Computed values

Pb2HgSnTe4 [P2/m] | PET-MAD-S 1.6 (machine-learned potential) | enthalpy of formation: -0.34 eV per atom
MoRu2 [C2/m], (110) surface, 5.2 Å film | r²SCAN | surface energy γ: 3.12 J/m^2
Hf2NbTe6, neutral tellurium-site vacancy (next to 1 Hf and 2 Nb) in a sheet, cell size N_atoms = 27 | HISS | density of states N(E) averaged over approximately EF ± 0.4 eV: 0.255 states/eV per atom
SrPdZnGe2 (100) surface [I-4m2], 8.5 Å slab | MACE-MPA-0 (machine-learned potential) | surface energy γ: 0.83 J/m^2
Sc6Sb5Te (010) surface [C2/m], 18.5 Å slab | PBEsol | surface energy γ: 1.23 J/m^2
MoMnCo2 [P4/mmm], magnesium replacing manganese, substitution level 1/8 | vdW-DF2 | density of states N(E) averaged over approximately EF ± 0.4 eV: 0.923 states/eV per atom | near-EF spin polarization: -4.77 % | total magnetization of the cell: 5.394 Bohr magnetons | largest atomic spin magnetic moment: 1.081 Bohr magnetons
Co3Pd2Ni3 [R3m] | EAM (force field) | bulk elastic modulus: 161 GPa
Mg4YCu [Cmmm], Cd substituting for Mg (site 2 of 6), 1 in 32 | LDA | density of states N(E) averaged over approximately EF ± 0.4 eV: 0.504 states/eV per atom
HfVGaN [P-3m1], neutral N vacancy (next to 6 V), 32-atom cell | r²SCAN | density of states N(E) averaged over approximately EF ± 0.4 eV: 0.484 states/eV per atom
InGaP2 [Cmmm] | MACE-MPA-0 (machine-learned potential) | mean atomic volume: 24.9 A^3/atom
MgNbRuAl (110) surface [F-43m], 8.8 Å slab | HSE06 | E_vac − EF: 4.19 eV
BaLaAl2Ge2 [P-3m1] | r²SCAN | mean atomic volume: 25.9 A^3/atom
RhBi2 [P21/c], (001) surface, 12.3 Å film | r²SCAN+D3(BJ)-ATM | E_vac − EF: 4.29 eV
Si2GeSn [Ama2], (100) surface, 10.0 Å film, hydrogen-capped | r²SCAN | ionisation energy: 4.60 eV
La3Ag5Zn6 [C2/m], neutral Zn vacancy (8-fold site), 28-atom cell | r²SCAN | average outward movement of the atoms coordinating the defect site: 0.006 Å | maximum change in position of a host atom: 0.115 Å
AgCu2Al (110) surface [P4mm], 8.7 Å slab | r²SCAN (remark: doubtful: the cells may differ in a second way, such as a distortion that only some of them made, so their differences needn't come from the stated change) | film thickness (nucleus to nucleus): 6.625 Å
AgCu2AuSn2 [C2/c], mercury replacing silver, substitution level 1/6 | vdW-DF-cx | density of states N(E) averaged over approximately EF ± 0.4 eV: 0.329 states/eV per atom
TiRu2Pt2Al3 [P4mm] | r²SCAN+SOC | density of states N(E) averaged over approximately EF ± 0.4 eV: 0.305 states/eV per atom
A15 Ta3Au, vanadium replacing tantalum, substitution level 1/24 | HISS | density of states N(E) averaged over approximately EF ± 0.4 eV: 0.708 states/eV per atom | near-EF spin polarization: 1.26 % | total magnetization of the cell: 5.589 Bohr magnetons | largest atomic spin magnetic moment: 2.110 Bohr magnetons
La3Pt3Ge [P-1] | r²SCAN | computed band gap: 0.00 eV
Au2Ag [Pnma], (100) surface, 8.7 Å film | LDA (remark: doubtful: it includes the strain energy of another functional's geometry) | surface energy γ: 1.42 J/m^2
TaVWSi6 [Fmm2] | SCAN+rVV10 (remark: doubtful: it includes the strain energy of another functional's geometry) | enthalpy of formation: -0.34 eV per atom
rhombohedral Sb2Te3 [R-3m], B substituting for Sb, 1 in 14 | PET-OMAD-S+D3(BJ) (machine-learned potential) | substitutional energy: 2.42 eV
delta-Al3Ni2, platinum replacing nickel, substitution level 1/12 | PBEsol+DMFT | largest screened d-shell local moment in the paramagnetic phase: 0.030 Bohr magnetons | maximum equal-time d-shell moment: 0.944 Bohr magnetons